Simulation summary

gas-phase dissociative ionization e⁻ + YH(vinyl)2 → Y(vinyl)2 + H⁺ + 2 e⁻; PBE0-D3(BJ)//ωB97X-D3(BJ) (remark: not checked against measurements); reaction threshold energy from thermochemistry at 0 K 16.59 eV
the gas-phase abstraction TaCl5 + CH3 → TaCl4 + CH3Cl; transition-state theory with Eckart tunneling on r2SCAN-D4//ωB97X-D3(BJ) (remark: not checked against measurements; strong spin-orbit coupling is left out); common logarithm of the high-pressure limiting rate coefficient in cm³ molecule⁻¹ s⁻¹ at 100 °C -16.5; common logarithm of the high-pressure limiting rate coefficient in cm³ molecule⁻¹ s⁻¹ at 200 °C -15.7; common logarithm of the high-pressure limiting rate coefficient in cm³ molecule⁻¹ s⁻¹ at 300 °C -15.1; common logarithm of the high-pressure limiting rate coefficient in cm³ molecule⁻¹ s⁻¹ at 400 °C -14.7
the gas-phase dissociative ionization e⁻ + NiCl → Ni⁺ + Cl + 2 e⁻; CCSD(T)//ωB97X-D3(BJ) (remark: not checked against measurements); reaction threshold energy from thermochemistry at 0 K 11.38 eV
dissociative electron attachment to gas-phase ZrI3 yielding I⁻ and ZrI2; PBE0-D3(BJ)//ωB97X-D3(BJ) (remark: not checked against measurements); reaction threshold energy from thermochemistry at 0 K 0.75 eV
gas-phase reaction Hf(CH3)2Cp2 + Si(NH2)4 → Hf(NHSi(NH2)3)(CH3)2Cp + CpH, second reactant: a molecular model of an amino group; surface modeled: silicon nitride; transition-state theory with Eckart tunneling on PW6B95-D3(BJ)//ωB97X-D3(BJ) (remark: not checked against measurements; another of the model's groups binds in the highest saddle, which may lie too low); common logarithm of the high-pressure limiting rate coefficient in cm³ molecule⁻¹ s⁻¹ at 100 °C -28.6; common logarithm of the high-pressure limiting rate coefficient in cm³ molecule⁻¹ s⁻¹ at 200 °C -26.1; common logarithm of the high-pressure limiting rate coefficient in cm³ molecule⁻¹ s⁻¹ at 300 °C -24.4; common logarithm of the high-pressure limiting rate coefficient in cm³ molecule⁻¹ s⁻¹ at 400 °C -23.2
bare m-WO3(001) surface, ordered monolayer of the alcohol C12H26O (R-OH → RO* + H*, R = dodecyl, H* on a surface anion), 1.84 molecules/nm², 1 per cell; rev-vdW-DF2 (remark: protons moved, so the layer isn't quite the equation's product); N_gauche in the tails 0 per cell; avg. no. of bonds to substrate 1 per molecule; d(O_mol–W_surf) 2.31 angstrom
zinc blende Al0.75Sc0.25N with Mg on 4.17% of the cation sites and O on 4.17% of the anion sites, stress-free, one quasi-random Al34Sc12Mg2N46O2 cell; DFT (LDA) (remark: not checked against measurements); a 4.467 angstrom
regular Si-O bond near the interface of SiO2 on Si0.75Ge0.25(001) strained to Si, 0.6 Å into the Si0.75Ge0.25 from interface 1, total charge 0, reaction: Si-O + H2 → Si-H + H-O; r2SCAN+rVV10 (remark: one path at one site in one model; not checked against measurements); reverse barrier 0.60 eV